Simulation summary

| compound | symmetry | case | method | result |
|---|---|---|---|---|
| trigonal ZrMoTeO8 | P3m1 | 2D sheet, 2L | HSE06@PBE | computed lowest direct bandgap 5.154 eV |
| (110)-oriented zincblende BAs surface | - | 8.5-Å-thick slab | RPBE | conduction band minimum below the vacuum level 4.59 eV |
| (100)-oriented orthorhombic V3B4 surface | Immm | 7.4-Å-thick slab | DFT-LDA | work function 4.85 eV |
| (11-20)-oriented rhombohedral Ag2BrI surface | R3m | 8.9-Å-thick slab | HSE06@PBE | computed lowest direct bandgap 2.829 eV |